Crystal & Space group & Method & Result \\
\hline
CrZnAl2 & P4/mmm & r2SCAN & states at the Fermi level per eV per atom of its element (Cr 3d) 0.63; states at the Fermi level per eV per atom of its element (Zn 3d) 0.014; states at the Fermi level per eV per atom of its element (Al 3p) 0.23 \\
InPSe2S2 & P1 & r2SCAN + SOC & valence spin splitting 7 meV; valence spin splitting coefficient α 0.11 eV Å; conduction spin splitting 0.00 meV; conduction spin splitting coefficient α 0.08 eV Å \\
InGaF4 & Cmcm & r2SCAN & hole mass (along a) 0.83 m_e; hole mass (along c) 5.4 m_e; hole mass (along b) 9.6 m_e \\
Ca8Au2In & C2/m & r2SCAN & mean Bader basin volume (Ca) 19.6 Å³; mean Bader basin volume (Au) 63.0 Å³; mean Bader basin volume (In) 73.7 Å³ \\